Calculated properties

GGA-PBEsol gives antipolar o-HfO2 (Pbca) with 12.5% Al cation substitution compensated by 3.12% vacancies on the O sublattice (on a (001) polar-phase template at -2% epitaxial strain, in its own energetically favored orientation, one Hf28Al4O62 quasirandom configuration) (remark: not checked against measurements; a more distorted form of the stress-free polar phase is lower) an energy relative to the polar Pca21 film of -24.0 meV per formula unit.
r²SCAN predicts that polar orthorhombic (Pca21) HfO2 with Gd on 6.25% of the cation sites and compensating vacancies on 1.56% of the O sites (clamped to the polar phase's (001) plane at -3% biaxial strain, in its own lowest orientation, one quasi-random Hf30Gd2O63 cell) (remark: not checked against measurements) has an energy relative to the polar Pca21 film of -61.0 meV per formula unit.
GGA-PBEsol predicts that O-deficient orthorhombic Pca2_1 Hf0.5Zr0.5O2 with uncompensated vacancies on 3.12% of the O sites (on a (111) polar-phase template at +2% epitaxial strain, in its own energetically favored orientation, one Hf16Zr16O62 quasirandom configuration) (remark: not checked against measurements) has an energy relative to the polar Pca21 film of 0.0 meV per formula unit.
r²SCAN+rVV10 predicts that polar orthorhombic (Pca21) Hf0.5Zr0.5O2 with Ba on 3.12% of the cation sites and compensating vacancies on 1.56% of the O sites (clamped to the polar phase's (111) plane at -1% biaxial strain, in its own lowest orientation, one quasi-random Zr16Hf15BaO63 cell) (remark: not checked against measurements) has an energy relative to the polar Pca21 film of 0.0 meV per formula unit.
LDA predicts that monoclinic Hf0.5Zr0.5O2 (P21/c) (on a (101) polar-phase template at -1% epitaxial strain, in its own energetically favored orientation, one Hf16Zr16O64 quasirandom configuration) (remark: not checked against measurements; the monoclinic phase is strongly distorted) has an energy relative to the polar Pca21 film of 73.0 meV per formula unit.
GGA-PBEsol gives Sr-substituted polar orthorhombic Hf0.5Zr0.5O2 with Sr on 3.12% of cation sites and 1.56% of the O sites vacant to compensate it (on a (111) polar-phase template at -1% epitaxial strain, in its own energetically favored orientation, one Zr16Hf15SrO63 quasirandom configuration) (remark: not checked against measurements) an energy relative to the polar Pca21 film of 0.0 meV per formula unit.
HSE06 on r²SCAN+rVV10 geometries gives O-deficient, Al-doped monoclinic Hf0.5Zr0.5O2 (P21/c), 6.25% of cation sites holding Al and 1.56% of O sites empty for charge neutrality (on a (001) polar-phase template at +1% epitaxial strain, in its own energetically favored orientation, one Hf15Zr15Al2O63 quasirandom configuration) (remark: not checked against measurements) an energy relative to the polar Pca21 film of -60.1 meV per formula unit.
HSE06 on r²SCAN+rVV10 geometries gives O-deficient, Sc-doped monoclinic HfO2 (P21/c), 6.25% of cation sites holding Sc and 1.56% of O sites empty for charge neutrality (on a (001) polar-phase template at +2% epitaxial strain, in its own energetically favored orientation, one Hf30Sc2O63 quasirandom configuration) (remark: not checked against measurements) an energy relative to the polar Pca21 film of -95.1 meV per formula unit.
HSE06 on r²SCAN+rVV10 geometries gives tetragonal P42/nmc HfO2 with La substituting 6.25% of the cation sites and charge-compensating vacancies on 1.56% of the O sites (on a (111) polar-phase template at -1% epitaxial strain, in its own energetically favored orientation, one Hf30La2O63 quasirandom configuration) (remark: the same calculation in r2SCAN+rVV10 missed its lab check; the tetragonal cell is distorted, and is tetragonal only on average) an energy relative to the polar Pca21 film of 20.7 meV per formula unit.
LDA gives antipolar orthorhombic (Pbca) HfO2 with Ce on 12.5% of the cation sites (clamped to the polar phase's (001) plane at 0% biaxial strain, in its own lowest orientation, one quasi-random Hf28Ce4O64 cell) (remark: not checked against measurements) an energy relative to the polar Pca21 film of -6.9 meV per formula unit.
GGA-PBEsol gives In-substituted polar orthorhombic HfO2 with In on 6.25% of cation sites and 1.56% of the O sites vacant to compensate it (on a (111) polar-phase template at +2% epitaxial strain, in its own energetically favored orientation, one Hf30In2O63 quasirandom configuration) (remark: not checked against measurements) an energy relative to the polar Pca21 film of 0.0 meV per formula unit.
LDA gives polar orthorhombic (Pca21) ZrO2 with Ti on 12.5% of the cation sites (clamped to the polar phase's (111) plane at +2% biaxial strain, in its own lowest orientation, one quasi-random Zr28Ti4O64 cell) (remark: not checked against measurements; the polar phase is strongly distorted; the best-oriented polar phase is strongly distorted) an energy relative to the polar Pca21 film of 0.0 meV per formula unit.
GGA-PBEsol predicts that antipolar o-HfO2 (Pbca) with 12.5% Y cation substitution compensated by 3.12% vacancies on the O sublattice (on a (111) polar-phase template at -2% epitaxial strain, in its own energetically favored orientation, one Hf28Y4O62 quasirandom configuration) (remark: not checked against measurements) has an energy relative to the polar Pca21 film of 4.5 meV per formula unit.
GGA-PBEsol gives tetragonal P42/nmc HfO2 with La substituting 12.5% of the cation sites and charge-compensating vacancies on 3.12% of the O sites (on a (001) polar-phase template at -2% epitaxial strain, in its own energetically favored orientation, one Hf28La4O62 quasirandom configuration) (remark: the same calculation in r2SCAN+rVV10 missed its lab check; the polar phase is strongly distorted; the tetragonal cell is distorted, and is tetragonal only on average) an energy relative to the polar Pca21 film of -24.5 meV per formula unit.
r²SCAN gives antipolar o-HfO2 (Pbca) with 12.5% Sc cation substitution compensated by 3.12% vacancies on the O sublattice (on a (001) polar-phase template at +2% epitaxial strain, in its own energetically favored orientation, one Hf28Sc4O62 quasirandom configuration) (remark: not checked against measurements) an energy relative to the polar Pca21 film of -19.5 meV per formula unit.
HSE06 on r²SCAN+rVV10 geometries predicts that Be-substituted polar orthorhombic ZrO2 with Be on 3.12% of cation sites and 1.56% of the O sites vacant to compensate it (on a (001) polar-phase template at +2% epitaxial strain, in its own energetically favored orientation, one Zr31BeO63 quasirandom configuration) (remark: not checked against measurements) has an energy relative to the polar Pca21 film of -3.8 meV per formula unit.